Formula	Symmetry	Case	Functional	Result
α-silicon nitride	-	As_i	DD-RSH-CAM	distance from the As atom to its nearest neighbour, N (charge +3) 1.92 Å; distance from the As atom to its nearest neighbour, N (charge +2) 1.93 Å; distance from the As atom to its nearest neighbour, N (charge +1) 1.97 Å; distance from the As atom to its nearest neighbour, N (charge 0) 1.98 Å; distance from the As atom to its nearest neighbour, N (charge -1) 2.01 Å; distance from the As atom to its nearest neighbour, N (charge -2) 2.53 Å
disilicon dinitride oxide	Cmc21	As_N	DD-RSH-CAM	distance from the As atom to its nearest neighbour, N (charge +4) 2.02 Å; displacement of the As atom from the lattice site (charge +4) 3.19 Å; distance from the As atom to its nearest neighbour, N (charge +3) 2.08 Å; displacement of the As atom from the lattice site (charge +3) 1.57 Å; distance from the As atom to its nearest neighbour, N (charge +2) 2.10 Å; displacement of the As atom from the lattice site (charge +2) 1.49 Å
wurtzite indium nitride	-	As_i	r²SCAN	distance from the As atom to its nearest neighbour, N (charge +3) 1.89 Å
boron nitride	F-43m	As_B	r²SCAN	distance from the As atom to its nearest neighbour, N (charge +2) 1.73 Å; displacement of the As atom from the lattice site (charge +2) 0.00 Å; distance from the As atom to its nearest neighbour, N (charge +1) 1.76 Å; displacement of the As atom from the lattice site (charge +1) 0.20 Å; distance from the As atom to its nearest neighbour, N (charge 0) 1.80 Å; displacement of the As atom from the lattice site (charge 0) 0.36 Å
wurtzite AlN	P63mc	As on Al's site	HSE06	distance from the As atom to its nearest neighbour, N (charge +2) 1.81 Å; displacement of the As atom from the lattice site (charge +2) 0.01 Å; distance from the As atom to its nearest neighbour, N (charge 0) 1.91 Å; displacement of the As atom from the lattice site (charge 0) 0.00 Å; distance from the As atom to its nearest neighbour, N (charge -2) 1.99 Å; displacement of the As atom from the lattice site (charge -2) 0.51 Å
YAl3N4	Cm	As_N, ordered alloy, Wyckoff position 2a, coordinated by 4 Al at an average distance of 2.02 Å	r²SCAN	distance from the As atom to its nearest neighbour, N (charge +3) 1.82 Å; displacement of the As atom from the lattice site (charge +3) 0.21 Å; distance from the As atom to its nearest neighbour, N (charge +2) 1.91 Å; displacement of the As atom from the lattice site (charge +2) 0.14 Å; distance from the As atom to its nearest neighbour, Al (charge +1) 2.46 Å; displacement of the As atom from the lattice site (charge +1) 0.23 Å